First-principles data

DD-RSH-CAM with spin-orbit coupling predicts that AgCd2AlS4 in I-42m, #121 has a calculated band gap of 3.12 eV. In experiments on SrO (Fm-3m), the band gap is 6.0 eV. DFT-HSE06 predicts that SrO in P63/mmc, #194 has a calculated band gap of 4.67 eV. When SiC (hexagonal, P63mc) is measured, the band gap is 3.26 eV. DFT-HSE06 gives SiC in P63mc, #186 a calculated band gap of 3.31 eV. DFT-HSE06 predicts that Cs2NiW3O12 in R32, #155 has a calculated band gap of 2.08 eV.